DFT results

According to HSE, MnLa<sub>2</sub>SbO<sub>7</sub> (#74) has an electronic permittivity of 4.45, a refractive index of 2.11, a birefringence of 0.190, a reflectance below the gap of 0.127 and an electronic polarisability of 18.9 Å³ per formula unit.

At the r2SCAN+U and HSE06 level, IrTi<sub>3</sub>Sr<sub>4</sub>O<sub>12</sub> (#83) shows an electronic permittivity of 5.81, an ionic permittivity of 73.8, a refractive index of 2.41, a birefringence of 0.120, a reflectance below the gap of 0.171 and an electronic polarisability of 35.3 Å³ per formula unit.

At the HSE level, C<sub>22</sub>H<sub>24</sub>CuN<sub>4</sub>O<sub>4</sub> (#2) shows an electronic permittivity of 2.69, a refractive index of 1.64, a birefringence of 0.226, a reflectance below the gap of 0.059 and an electronic polarisability of 42.8 Å³ per formula unit.

According to r²SCAN, ilmenite-type NbLiO<sub>3</sub> has an electronic permittivity of 4.15, an ionic permittivity of 17.4, a refractive index of 2.04, a birefringence of 0.386, a reflectance below the gap of 0.117 and an electronic polarisability of 6.81 Å³ per formula unit. As measured, NbLiO3 (R3c) has an electronic permittivity of 4.5 (single crystal, at 1060 nm, square of refractive index at 1.06 um), a refractive index of 2.2 (at 1060 nm, 298 K) and a size of the birefringence of 0.09 (single crystal, at 589 nm).

At the r2SCAN+U and HSE06 level, Cr<sub>2</sub>S<sub>3</sub>O<sub>12</sub> (#148) shows an electronic permittivity of 2.92, an ionic permittivity of 3.20, a refractive index of 1.71, a birefringence of 0.001, a reflectance below the gap of 0.069 and an electronic polarisability of 19.7 Å³ per formula unit.

At the HSE level, V<sub>3</sub>Mg<sub>2</sub>NaO<sub>10</sub> (#2) shows an electronic permittivity of 3.32, a refractive index of 1.82, a birefringence of 0.104, a reflectance below the gap of 0.085 and an electronic polarisability of 20.9 Å³ per formula unit.

At the HSE level, Na<sub>6</sub>O<sub>9</sub>S<sub>2</sub> (#225) shows an electronic permittivity of 2.18, a refractive index of 1.48, a birefringence of 0.000, a reflectance below the gap of 0.037 and an electronic polarisability of 15.1 Å³ per formula unit.

At the r2SCAN+U and HSE06 level, Re<sub>2</sub>CoSr<sub>4</sub>O<sub>12</sub> (#166) (remark: has imaginary modes) shows an electronic permittivity of 4.67, a refractive index of 2.16, a birefringence of 0.027, a reflectance below the gap of 0.135, an electronic polarisability of 31.2 Å³ per formula unit and a highest polar longitudinal frequency of 863 cm-1.